Calculated properties

According to transition-state theory with Eckart tunneling on r2SCAN-D4//ωB97X-D3(BJ), the gas-phase protolysis TaCp(CO)4 + HCl → TaCl(CO)4 + CpH (remark: the same calculation in ωB97M-V missed its lab check on rates) has a log10 of the rate constant in cm³ molecule⁻¹ s⁻¹ (100 °C, high-pressure limit) of -33.3, a log10 of the rate constant in cm³ molecule⁻¹ s⁻¹ (200 °C, high-pressure limit) of -29.1, a log10 of the rate constant in cm³ molecule⁻¹ s⁻¹ (300 °C, high-pressure limit) of -26.4 and a log10 of the rate constant in cm³ molecule⁻¹ s⁻¹ (400 °C, high-pressure limit) of -24.4.

According to transition-state theory with Eckart tunneling on CCSD(T)//ωB97X-D3(BJ), the gas-phase formation of Ti(NH2)3I and HI from Ti(NH2)2I2 and NH3 by protonolysis (remark: the same calculation in ωB97M-V missed its lab check on rates; its basis overbinds saddles with such heavy atoms, so the barrier is probably too low) has a log10 of the rate constant in cm³ molecule⁻¹ s⁻¹ (100 °C, high-pressure limit) of -21.4, a log10 of the rate constant in cm³ molecule⁻¹ s⁻¹ (200 °C, high-pressure limit) of -19.8, a log10 of the rate constant in cm³ molecule⁻¹ s⁻¹ (300 °C, high-pressure limit) of -18.6 and a log10 of the rate constant in cm³ molecule⁻¹ s⁻¹ (400 °C, high-pressure limit) of -17.8.

At the transition-state theory with Eckart tunneling on ωB97M-V//ωB97X-D3(BJ) level, the gas-phase protolysis W(CH3O)F5 + CH3OH → W(CH3O)2F4 + HF (remark: this method missed its lab check on rates) shows a log10 of the rate constant in cm³ molecule⁻¹ s⁻¹ (100 °C, high-pressure limit) of -23.1, a log10 of the rate constant in cm³ molecule⁻¹ s⁻¹ (200 °C, high-pressure limit) of -21.4, a log10 of the rate constant in cm³ molecule⁻¹ s⁻¹ (300 °C, high-pressure limit) of -20.4 and a log10 of the rate constant in cm³ molecule⁻¹ s⁻¹ (400 °C, high-pressure limit) of -19.6.

According to transition-state theory with Eckart tunneling on CCSD(T)//ωB97X-D3(BJ), the gas-phase oxidative addition of CH3OH to Pt(CH3)2(CO)2 to form PtH(CH3O)(CH3)2(CO)2 (remark: the same calculation in ωB97M-V missed its lab check on rates; may be far slower at low pressure; its basis overbinds saddles with such heavy atoms, so the barrier is probably too low) has a log10 of the rate constant in cm³ molecule⁻¹ s⁻¹ (100 °C, high-pressure limit) of -52.1, a log10 of the rate constant in cm³ molecule⁻¹ s⁻¹ (200 °C, high-pressure limit) of -44.3, a log10 of the rate constant in cm³ molecule⁻¹ s⁻¹ (300 °C, high-pressure limit) of -39.1 and a log10 of the rate constant in cm³ molecule⁻¹ s⁻¹ (400 °C, high-pressure limit) of -35.4.

At the transition-state theory with Eckart tunneling on CCSD(T)//ωB97X-D3(BJ) level, the gas-phase formation of V(NH2NH)Cl3 and HCl from VCl4 and N2H4 by protonolysis (remark: the same calculation in ωB97M-V missed its lab check on rates; overstated, as the saddle lies below the reactants; its basis overbinds saddles with such heavy atoms, so the barrier is probably too low) shows a log10 of the rate constant in cm³ molecule⁻¹ s⁻¹ (100 °C, high-pressure limit) of -11.8, a log10 of the rate constant in cm³ molecule⁻¹ s⁻¹ (200 °C, high-pressure limit) of -12.3, a log10 of the rate constant in cm³ molecule⁻¹ s⁻¹ (300 °C, high-pressure limit) of -12.6 and a log10 of the rate constant in cm³ molecule⁻¹ s⁻¹ (400 °C, high-pressure limit) of -12.9.

At the transition-state theory with Eckart tunneling on ωB97M-V//ωB97X-D3(BJ) level, the gas-phase oxidative addition of N2H4 to RuCl2(CO)2 to form Ru(NH2)2Cl2(CO)2 (remark: this method missed its lab check on rates; spin-contaminated; may be far slower at low pressure; the pair may be trapped as a complex) shows a log10 of the rate constant in cm³ molecule⁻¹ s⁻¹ (100 °C, high-pressure limit) of -20.6, a log10 of the rate constant in cm³ molecule⁻¹ s⁻¹ (200 °C, high-pressure limit) of -19.3, a log10 of the rate constant in cm³ molecule⁻¹ s⁻¹ (300 °C, high-pressure limit) of -18.4 and a log10 of the rate constant in cm³ molecule⁻¹ s⁻¹ (400 °C, high-pressure limit) of -17.7.

At the transition-state theory with Eckart tunneling on PW6B95-D3(BJ)//ωB97X-D3(BJ) level, the gas-phase formation of B(CH3)(NH2)2 and CH4 from B(CH3)2(NH2) and NH3 by protonolysis (remark: the same calculation in ωB97M-V missed its lab check on rates) shows a log10 of the rate constant in cm³ molecule⁻¹ s⁻¹ (100 °C, high-pressure limit) of -36.8, a log10 of the rate constant in cm³ molecule⁻¹ s⁻¹ (200 °C, high-pressure limit) of -32.0, a log10 of the rate constant in cm³ molecule⁻¹ s⁻¹ (300 °C, high-pressure limit) of -28.7 and a log10 of the rate constant in cm³ molecule⁻¹ s⁻¹ (400 °C, high-pressure limit) of -26.3.

At the transition-state theory with Eckart tunneling on PW6B95-D3(BJ)//ωB97X-D3(BJ) level, the gas-phase protolysis ScCp2Cl + N2H4 → Sc(NH2NH)CpCl + CpH (remark: the same calculation in ωB97M-V missed its lab check on rates) shows a log10 of the rate constant in cm³ molecule⁻¹ s⁻¹ (100 °C, high-pressure limit) of -23.4, a log10 of the rate constant in cm³ molecule⁻¹ s⁻¹ (200 °C, high-pressure limit) of -21.6, a log10 of the rate constant in cm³ molecule⁻¹ s⁻¹ (300 °C, high-pressure limit) of -20.4 and a log10 of the rate constant in cm³ molecule⁻¹ s⁻¹ (400 °C, high-pressure limit) of -19.5.

At the transition-state theory with Eckart tunneling on PBE0-D3(BJ)//ωB97X-D3(BJ) level, the metathesis reaction SiHCl2CH2CH3 + Zn(C2H5)2 → SiHCl(CH2CH3)2 + Zn(C2H5)Cl in the gas phase (remark: not checked against measurements) shows a log10 of the rate constant in cm³ molecule⁻¹ s⁻¹ (100 °C, high-pressure limit) of -27.7, a log10 of the rate constant in cm³ molecule⁻¹ s⁻¹ (200 °C, high-pressure limit) of -25.2, a log10 of the rate constant in cm³ molecule⁻¹ s⁻¹ (300 °C, high-pressure limit) of -23.6 and a log10 of the rate constant in cm³ molecule⁻¹ s⁻¹ (400 °C, high-pressure limit) of -22.4.

According to transition-state theory with Eckart tunneling on r2SCAN-D4//ωB97X-D3(BJ), the gas-phase oxidative addition Ru(CO)4 + HF → RuHF(CO)4 (remark: the same calculation in ωB97M-V missed its lab check on rates; may be far slower at low pressure) has a log10 of the rate constant in cm³ molecule⁻¹ s⁻¹ (100 °C, high-pressure limit) of -19.9, a log10 of the rate constant in cm³ molecule⁻¹ s⁻¹ (200 °C, high-pressure limit) of -18.5, a log10 of the rate constant in cm³ molecule⁻¹ s⁻¹ (300 °C, high-pressure limit) of -17.5 and a log10 of the rate constant in cm³ molecule⁻¹ s⁻¹ (400 °C, high-pressure limit) of -16.8.

At the transition-state theory with Eckart tunneling on PBE0-D3(BJ)//ωB97X-D3(BJ) level, the formation of [RhH(acac)F] from [Rh(acac)] and HF by gas-phase oxidative addition (acac: acetylacetonate) (remark: the same calculation in ωB97M-V missed its lab check on rates; a ground state's spin is unsure; needs a change of spin, so may be far slower; another path, which needs no crossing of spins, may set the rate; may be far slower at low pressure) shows a log10 of the rate constant in cm³ molecule⁻¹ s⁻¹ (100 °C, singlet path, high-pressure limit) of -13.2, a log10 of the rate constant in cm³ molecule⁻¹ s⁻¹ (200 °C, singlet path, high-pressure limit) of -13.2, a log10 of the rate constant in cm³ molecule⁻¹ s⁻¹ (300 °C, singlet path, high-pressure limit) of -13.2 and a log10 of the rate constant in cm³ molecule⁻¹ s⁻¹ (400 °C, singlet path, high-pressure limit) of -13.2.

At the transition-state theory with Eckart tunneling on PBE0-D3(BJ)//ωB97X-D3(BJ) level, the metathesis reaction ReF6 + AlCl3 → ReClF5 + AlCl2F in the gas phase (remark: not checked against measurements; overstated, as the saddle lies below the reactants; strong spin-orbit coupling is left out) shows a log10 of the rate constant in cm³ molecule⁻¹ s⁻¹ (100 °C, high-pressure limit) of -15.0, a log10 of the rate constant in cm³ molecule⁻¹ s⁻¹ (200 °C, high-pressure limit) of -15.0, a log10 of the rate constant in cm³ molecule⁻¹ s⁻¹ (300 °C, high-pressure limit) of -15.0 and a log10 of the rate constant in cm³ molecule⁻¹ s⁻¹ (400 °C, high-pressure limit) of -15.0.